Computed values

At the r2SCAN+rVV10 level, Cs2WS4 (space group No. 6) shows a calculated minimum direct band gap of 2.48 eV.
According to DFT-HSE06, K2HgS2 (space group No. 57) has a calculated minimum direct band gap of 3.20 eV.
At the DFT-PBE level, ilmenite-type CuVO3 (space group R-3) shows a calculated minimum direct band gap of 0.72 eV.
According to r2SCAN+rVV10, TiPO3F3 (space group No. 2) has a calculated minimum direct band gap of 2.91 eV.
At the DFT-HSE06 level, Hf5Sn2Se12 (space group R-3m) shows a calculated minimum direct band gap of 1.65 eV.
At the DFT-HSE06 level, YP5 (space group No. 11) shows a calculated minimum direct band gap of 1.36 eV.
At the DFT-r2SCAN level, AgTaO2(TeO3) (space group No. 12) shows a calculated minimum direct band gap of 2.51 eV.
According to DFT-HSE06, RhVO4 (space group No. 63) has a calculated minimum direct band gap of 0.49 eV.
At the r2SCAN+U level, Rb5Co2O7 (space group No. 42) shows a calculated minimum direct band gap of 1.24 eV.
At the DFT-r2SCAN level, Li4Al3H13 (space group No. 217) shows a calculated minimum direct band gap of 4.94 eV.
At the DFT-r2SCAN level, double perovskite Sr2YbRuO6 shows a calculated minimum direct band gap of 0.79 eV.
According to DFT-HSE06, irarsite (IrAsS) (space group No. 198) has a calculated minimum direct band gap of 2.89 eV.
According to DFT-HSE06, Th2AsON (space group No. 156) has a calculated minimum direct band gap of 1.70 eV, a calculated E_gap with SO coupling of 1.35 eV, a density of 9.59 g/cm3 and an E_hull (compound itself excluded from the hull) of -14 meV/atom.
According to r2SCANh, TlCdCl3 (space group No. 62) has a calculated minimum direct band gap of 4.48 eV, a calculated E_gap with SO coupling of 3.88 eV, a density of 5.27 g/cm3 and an E_hull (compound itself excluded from the hull) of -21 meV/atom. Experimentally, TlCdCl3 (phase not stated) has a density of 5.31 g/cm³.
At the DFT-HSE06 level, Li2TeF6 (space group P31m) shows a calculated minimum direct band gap of 6.06 eV.
According to DFT-HSE06, BiOsS (space group No. 14) has a calculated minimum direct band gap of 1.46 eV.
According to r2SCAN+D4, LiAg2SO4 (space group No. 139) has a calculated minimum direct band gap of 2.73 eV.
At the r2SCAN+U level, LaBiNi2O6 (space group No. 7) shows a calculated minimum direct band gap of 0.90 eV.
At the DFT-HSE06 level, CsBa2NpO6 (space group No. 4) shows a calculated minimum direct band gap of 3.13 eV.
According to DFT-HSE06, RaZnTe2 (space group No. 36) has a calculated minimum direct band gap of 1.92 eV.
According to r2SCAN0, MgSiF6 (space group No. 225) has a calculated minimum direct band gap of 11.49 eV, a density of 2.88 g/cm3 and an E_hull (compound itself excluded from the hull) of 6 meV/atom.
At the r2SCANh level, PoO2 (space group No. 60) (no spin) shows a calculated minimum direct band gap of 3.49 eV and a density of 8.55 g/cm3. As measured, PoO2 (Fm-3m) has a density of 8.9 g/cm³.
At the DFT-HSE06 level, InSe (space group Pnnm) shows a calculated minimum direct band gap of 2.01 eV. Measurements on InSe (rhombohedral, R3m) find a smallest direct gap of 1.35 eV.
At the r2SCAN+rVV10 level, Ba3FeS5 (space group No. 174) shows a calculated minimum direct band gap of 0.30 eV.